- substrate-free 1L-GaS with one adsorbed Bi atom: rev-vdW-DF2 lowest-energy charge state for a mid-gap Fermi level 0.00 e
- the gas-phase dissociative ionization e⁻ + Ni(NH2)2 → Ni(NH2)⁺ + NH2 + 2 e⁻: ωB97M-V//ωB97X-D3(BJ) (remark: not checked against measurements) thermochemical onset at 0 K 10.87 eV
- metathesis reaction Al(CH3)3 + Si2H6 → AlH(CH3)2 + CH3SiH2SiH3 in the gas phase: ωB97M-V//ωB97X-D3(BJ) (remark: not checked against measurements) singlet TS enthalpy relative to isolated reactants (T = 298 K) 86.5 kJ mol⁻¹
- c-boron nitride, interstitial Mo atom: DD-RSH-CAM (remark: a lower state may be missing; not converged with the cell's size; this method missed its lab check on levels) spectral width of the emission at T = 300 K (e⁻ capture, initial q = +1) 0.63 eV
- N2H4* decomposition to 2 NH2* on the acetylacetonate-covered Ru(0001) surface (1.9 ligands/nm²), 1.59 nm² cell, acac: acetylacetonate: rev-vdW-DF2 (remark: this method missed its lab check on clean surfaces' barriers) activation barrier relative to the adsorbed reactant 0.64 eV, activation barrier for the back reaction starting from separately adsorbed products 1.71 eV
- non-crystalline In–Ga–Zn oxide with [In]:[Ga]:[Zn] = 10:1:1, O atom (bonded to 4 In; 3.37 Å from the defect) at an O vacancy (charge +2; the missing O was bonded to 3 In; nearest metals In at 2.1 Å, In at 2.3 Å, In at 2.5 Å, In at 2.9 Å and In at 3.4 Å): DFT (r2SCAN) (remark: such values missed their lab check; a learned potential made the glass; the sign means little, as η is near 1) nuclear quadrupole coupling constant C_Q of ¹⁷O -2.28 MHz, EFG asymmetry parameter η 0.97
- Al2O3 (aluminum(III) oxide) (R-3c), corundum-type, uniaxial strain ⊥ (10-10), laterally clamped: HSE06 on r2SCAN geometries (remark: on a coarse k-mesh that may miss the band edges) band-gap energy at the highest point of the r2SCAN stress–strain curve 5.87 eV
- (10-10)-oriented LaCl3 surface, reaction La* + 3 Cl* + Hacac(g) → La vacancy + LaCl2(acac)(g) + HCl(g) at a top La atom (originally bonded to 8 Cl), A = 1.96 nm² per surface cell: ωB97M-V//r2SCAN+rVV10 (remark: r2SCAN+rVV10 missed its lab check on which materials etch) net reaction energy per atom removed 4.70 eV
- melt-quenched amorphous InGaZnO4 (quench rate 3 K/ps), Zn atom (neighbours O at 1.93, 1.98 and 1.99 Å; nearest metal Ga at 2.99 Å; 2.12 Å from the defect) at an O vacancy (charge +1; the missing O was bonded to 1 In, 1 Ga and 2 Zn; nearest metals Ga at 1.8 Å, Zn at 2.1 Å, Zn at 2.5 Å, In at 2.6 Å and Ga at 3.5 Å): HSE06 on r2SCAN geometries (remark: not checked against measurements; a learned potential made the glass; it may ionize in a larger cell; the isotropic part lacks core polarization; this form is never the stable one in HSE06) isotropic HFCC of ⁶⁷Zn 172 MHz, zinc-67 principal hyperfine parameter A of smallest magnitude 163 MHz, intermediate-magnitude principal value of the ⁶⁷Zn hyperfine tensor 164 MHz, ⁶⁷Zn hyperfine coupling Azz (largest-magnitude principal value) 187 MHz
- Si (elemental silicon), Tl substitutional, net spin moment: 1 μB for charge 0, 0 μB for charge -1: DD-r2SCAN (remark: such values missed their lab check) vertical optical emission energy, conduction band to defect, charge 0 before capture 0.82 eV, vertical photoionisation energy for hole release from charge state 0 0.33 eV
- zinc-blende GeSi (F-43m), vacancy on Ge's site, ordered model, charge +2, no free-carrier scattering, 1e20 defects/cm³: r2SCAN + T-matrix and Boltzmann transport (remark: this method missed its lab check on dopants that give free carriers; the real, disordered material conducts heat much less well; a lower structure may have been missed; this charge state may not be the stable one; rough, as an atom is too loosely held to be harmonic; sensitive to a small gap between the defect's levels) relative lowering of the 300 K lattice thermal conductivity 82 %, additional thermal resistivity at 300 K 35 m K/kW
- non-crystalline In–Ga–Zn oxide with [In]:[Ga]:[Zn] = 1:3:2, O atom (neighbours Ga at 1.84 Å (which has 4 O), Ga at 2.05 Å (6 O), In at 2.16 Å (5 O); 3.23 Å from the defect) at an O vacancy (charge +1; the missing O was bonded to 1 In and 2 Zn; nearest metals In at 2.0 Å, Zn at 2.0 Å, Zn at 2.5 Å, In at 3.4 Å and In at 3.4 Å): LAK on r2SCAN geometries (remark: a learned potential made the glass; this form is never the stable one in HSE06) integrated s spin density within the atom's PAW sphere 0.004 electrons, on-site p spin magnetisation within the PAW radius 0.047 electrons
- reaction Ni(CH2CHCH2)(Cp)* + H* → Ni(CH2CHCH2)* + CpH* on Ni-terminated δ-Ni2Si(100) (axes b < a < c): optB88-vdW//rev-vdW-DF2 (remark: the same calculation in rev-vdW-DF2 missed its lab check) transition-state energy relative to the separately adsorbed reactants 0.66 eV
- initially bare Ge(100), with buckled dimers (p(2×2)), after adsorbing 4.7 HF per nm², removal of one surface atom as GeF2(g), 1.28 nm² cell: HSE06//r2SCAN+rVV10 (remark: not checked against measurements; a rebuilt layer, which a real surface needn't reach; an upper bound) removal energy of the most easily removed site found, with surface species providing any ligands 1.79 eV
- tetragonal (P42/nmc) Hf0.5Zr0.5O2:Al with Al at a cation-site fraction of 12.5% and compensating V_O at an O-site fraction of 3.12%, zero stress, one Hf14Zr14Al4O62 special quasirandom structure (SQS): DFT-LDA (remark: the same calculation in r2SCAN+rVV10 missed its lab check; the tetragonal cell is distorted, and is tetragonal only on average) mean static dielectric constant at fixed strain 24.3, smallest eigenvalue of the static εr tensor at zero strain change 20.8, intermediate principal clamped static permittivity ε^S 24.4, maximum principal value of the clamped static dielectric tensor (constant strain) 27.7
- non-crystalline In–Ga–Zn oxide with [In]:[Ga]:[Zn] = 1:2:1, O atom (neighbours Ga at 1.86 Å (which has 4 O), Zn at 1.89 Å (5 O), Ga at 1.92 Å (3 O), Zn at 2.41 Å (5 O); 2.72 Å from the defect) at an O vacancy (charge +1; the missing O was bonded to 2 Ga and 1 Zn; nearest metals Ga at 1.6 Å, Zn at 2.6 Å, Ga at 2.7 Å, Ga at 2.9 Å and Ga at 3.1 Å): LAK on r2SCAN geometries (remark: not checked against measurements; a learned potential made the glass; this form is never the stable one in HSE06) one-third of the trace of the ¹⁷O hyperfine tensor -76.4 MHz, oxygen-17 principal hyperfine parameter A of smallest magnitude -65.6 MHz, principal ¹⁷O hyperfine coupling constant of intermediate magnitude -65.8 MHz, largest-magnitude principal value of the ¹⁷O hyperfine tensor -98.0 MHz
- SiCl2I2* dissociation into SiClI2* and Cl* on the Si-terminated C49-TiSi2(021) surface (a < c < b): harmonic transition-state theory on r2SCAN+rVV10//rev-vdW-DF2 (remark: the same calculation in rev-vdW-DF2 missed its lab check on barriers; the surface itself rearranges; an adsorbate has partly split; a lower path, on which other bonds change too, may exist) log10 of the reverse rate constant in s⁻¹ at 300 °C, per site at unit coverages -6.0
- one W atom on free-standing monolayer 1H-MoS2 with a vacancy of one Mo and three of its S neighbours (cut from the upper face): r2SCAN+rVV10 (remark: this method missed its lab check) depth of the deepest binding site below the free-atom energy (positive if bound) 9.04 eV, energy at the top of the pass-through barrier, relative to the atom far from the sheet -8.56 eV, energy of the W atom at its global minimum site, bulk W as reference -0.68 eV, ETS for penetration vs. bulk W -0.20 eV, relative energy of the deepest site (zero: adatom on pristine sheet) -7.11 eV, energy at the top of the pass-through path measured from the adatom state on the pristine monolayer -6.63 eV
- non-crystalline In–Ga–Zn oxide with [In]:[Ga]:[Zn] = 2:1:2, Zn atom (with a share of the trapped electrons; neighbours O at 1.92, 1.97 and 2.08 Å; nearest metal Zn at 2.41 Å; 2.92 Å from the defect) at an O vacancy holding one H (charge -1; as H on metal; the missing O was bonded to 2 In and 2 Zn; nearest metals In at 2.2 Å, In at 2.2 Å, Zn at 2.5 Å, Zn at 2.9 Å and Zn at 3.0 Å): HSE06 on r2SCAN geometries (remark: such values missed their lab check; a learned potential made the glass; it may ionize in a larger cell; metals trap two of the electrons, and in HSE06 such forms are almost never as stable as charge +1; includes a lasting rearrangement of the glass) nuclear quadrupole coupling constant C_Q of ⁶⁷Zn -24.3 MHz, EFG asymmetry parameter η 0.40
- gaseous ZnMe(iBu), name: isobutyl(methyl)zinc: ωB97X-D3(BJ) zero point energy (ZPE) 4.273 eV
- (101)-oriented α-cristobalite SiO2 with a single-silanol surface concentration of 4.9 × 10¹⁴ cm⁻², surface O atom (bonded to Si, and to Hf of the adsorbate; 0.3 Å below the adsorbate-free surface's top heavy atom) beside the adsorbed product of the step O-HfCl3* + glycol → O-HfCl2(OCH2CH2OH)* + HCl (earlier: HfCl4 binds at O-H and loses Cl as HCl), at a coverage of 0.61/nm²: r2SCAN+rVV10 (remark: the product may have lower forms) length of the O–Si bond 1.61 Å, interatomic distance of the O-Hf bond (substrate to adsorbate) 1.94 Å
- amorphous indium-zinc oxide (1:1 In:Zn), In atom (neighbours O at 2.08, 2.10, 2.14, 2.27 and 2.32 Å; nearest metal In at 3.23 Å; 3.03 Å from the defect) at interstitial H (charge 0; as H on metal; nearest metals Zn at 1.7 Å, In at 2.1 Å, Zn at 2.4 Å, Zn at 2.9 Å and In at 3.0 Å): DFT (r2SCAN) (remark: a learned potential made the glass; the structure isn't a minimum in HSE06; this form is never the stable one in HSE06) integrated s spin density within the atom's PAW sphere -0.002 electrons, on-site p spin magnetisation within the PAW radius -0.002 electrons, local d spin magnetization in the PAW sphere 0.000 electrons
- isolated Ru adatom on 2 ML of pseudomorphic Nb on W(110): DFT (PBEsol) (remark: the same calculation in r2SCAN+rVV10 missed its lab check on metal adatoms; the added element's arrangement is assumed) atomic adsorption energy with respect to the isolated atom (negative means binding) -6.811 eV
- O⁻ formation from gaseous MoOCl2 by electron-induced ion-pair dissociation, leaving MoCl2⁺: PBE0-D3(BJ)//ωB97X-D3(BJ) (remark: not checked against measurements) thermochemical onset at 0 K 13.71 eV